Simulation summary

Compound & Space group & Theory & Remark & E_mix (ref. Zr2VCo3 and Zr2VCu3, both R-3m) [meV/atom] \\
\hline
Zr2VCo2Cu & C2/m & PBEsol+SOC & doubtful: it includes the strain energy of another functional's geometry & 20.34 \\